Simulation summary

According to DFT-PBEsol, C1 N1 Nb1 Ta1 [R3m] (+1% (0001) biaxial strain) has a unit cell dimension a of 3.156 angstrom, a lattice constant c of 15.25 angstrom, a calculated density of 11.35 g/cm3, an average nearest-neighbour interatomic distance of 2.189 angstrom, a shortest Ta nearest-neighbour distance of 2.163 angstrom and a longest Ta–X distance (X = first-shell neighbor) of 2.252 angstrom.
At the PET-OMat-S (machine-learned potential) level, FeNiCdPb [P4mm] shows an elastic stiffness c44 of 10.25 GPa, an isotropic Poisson ratio (VRH) of 0.430, a longitudinal sound speed in the polycrystalline material of 2.933 km/s, a shear sound speed (polycrystalline) of 1.029 km/s and an elastic Debye temperature θD of 134.4 K.
At the DFT-PBEsol level, Hf3 O8 Si1 [Immm] shows an electron effective mass m* of 0.79 m₀.
According to DFT-HSE06, Cs2 F6 Hg1 Mo1 [Fm-3m] has a highest spin moment of any atom of 1.136 μB.
At the DFT-PBE level, B7 C1 Cr1 Mn1 [Pm] shows a net magnetic moment μ of 0.05 Bohr magnetons per atom.
According to DFT-PBEsol, Bi1 Cs1 F4 [R-3m] (at p = 3 GPa) (remark: doubtful) has an electron effective mass m* of 1.21 m₀.
As measured, SrO (Fm-3m) has a band gap of 5.8 eV. At the DFT-PBE level, rock-salt SrO [Fm-3m] shows a calculated band gap of 3.30 eV.
At the PET-OMat-S (machine-learned potential) level, Ga2AlNAs2 [Imm2] shows a formation enthalpy of -0.30 eV atom⁻¹.